{"compound": "BaPbAl4O8", "space_group": "P21", "method": "r2SCAN", "incompressibility [GPa]": 83}
{"compound": "Co3BeSi4", "space_group": "P4/mmm", "method": "PBEsol", "incompressibility [GPa]": 189}
{"compound": "MnPtAs", "space_group": "F-43m", "method": "r2SCAN", "incompressibility [GPa]": 126}
{"compound": "Li2Lu2CO2", "space_group": "R-3m", "method": "r2SCAN", "incompressibility [GPa]": 125}
{"compound": "Zn2FeWO6", "space_group": "P1", "method": "r²SCAN+U", "incompressibility [GPa]": 157}
{"compound": "Bi2FeCrO6", "space_group": "P21", "method": "r²SCAN+U", "incompressibility [GPa]": 120}
{"compound": "InSi2P", "space_group": "P21/m", "method": "r²SCAN+rVV10", "incompressibility [GPa]": 80}
{"compound": "NbZnSi", "space_group": "Cmcm", "method": "r²SCAN+D4", "incompressibility [GPa]": 146}
{"compound": "NiTeS", "space_group": "Pnma", "method": "r2SCAN", "incompressibility [GPa]": 80}
{"compound": "B7O6N3", "space_group": "Cm", "method": "r²SCAN+rVV10", "incompressibility [GPa]": 90}
{"compound": "Tc6RuPt", "space_group": "P-6m2", "method": "r2SCAN", "incompressibility [GPa]": 313}
{"compound": "PbRe4O12", "space_group": "Im-3m", "method": "r2SCAN", "incompressibility [GPa]": 251}
{"compound": "La2AcTa3O12", "space_group": "Cmc21", "method": "r2SCAN", "incompressibility [GPa]": 141}
{"compound": "WReB4", "space_group": "Pmm2", "method": "r2SCAN", "incompressibility [GPa]": 331}
{"compound": "KGeO(PO4)", "space_group": "Pna21", "method": "r2SCAN", "incompressibility [GPa]": 108}
{"compound": "wolframite-type scandium tantalate", "space_group": "P2/c", "method": "r2SCAN", "incompressibility [GPa]": 190}